First-principles data

Calculations on Th2OsPt3Si4 in P-4m2 with r2SCAN yield an average Bader charge of Th of 1.92 e, an average Bader charge of Os of -1.23 e, an average Bader charge of Pt of -1.93 e and an average Bader charge of Si of 0.79 e.

Calculations on Y$_2$Rh$_5$InAl$_2$ in P4/mbm, #127 with r2SCAN yield a bandwidth of hyperbolic dispersion of 0.00 eV and an interband ε$_2$ averaged over 800–2500 nm of 30.

Calculations on UZr2F12 in C2/m with r2SCAN+U yield an absolute local spin moment on U including SOC of 1.62 Bohr magnetons.

Calculations on La$_2$Ni$_9$Ga in Cmmm, #65 with r2SCAN yield an enthalpy of formation of -0.32 eV per atom.

Calculations on Ru$_2$MnGa in P4/mmm, #123 with r2SCAN yield a Ga 4p electron count per atom (filled states) of 2.3 and a gallium 4p band centre (filled states only, Fermi level at zero) of -3.64 eV.

With r2SCAN+rVV10, we obtain for RbMnP in P4/nmm, #129 a C11 of 83.3 GPa, a C12 of 4.0 GPa, a C13 of 16.6 GPa, a C33 of 33.3 GPa, a C44 of 14.0 GPa and a C66 of 36.5 GPa.

With HSE06, we obtain for La$_3$IrSn$_2$ in Pnma, #62 a theoretical E$_g$ (with SOC) of 0.00 eV.

Calculations on Ra2MnWO6 in Fm-3m with r2SCAN+U yield a main component V$_{zz}$ of the EFG tensor at Ra of 0.00 ×10²¹ V/m², a main component V$_{zz}$ of the EFG tensor at Mn of 0.00 ×10²¹ V/m², a main component V$_{zz}$ of the EFG tensor at W of -0.03 ×10²¹ V/m², an electric field gradient asymmetry η at the tungsten nucleus of 0.00, a main component V$_{zz}$ of the EFG tensor at O of 2.83 ×10²¹ V/m² and an electric field gradient asymmetry η at the oxygen nucleus of 0.00.